DFT results

Crystal; System; Theory; Remark; Hf-177 isotropic HFCC [MHz]; ¹⁷⁷Hf anisotropic hyperfine parameter b (A∥ = a + 2b) [MHz]
monoclinic HfO2; (C_O–Zr_Hf) defect complex, charge -1, spin 1/2, on the O site with 4 Hf at a mean 2.20 Å, about C1 symmetry, nucleus: Hf with 6 O at 2.04 to 2.27 Å and 1 C at 2.27 Å, 2.27 Å from the atom with the most spin; DFT-HSE06; "this charge is never the stable one; the isotropic part lacks core polarization"; 124; 16.8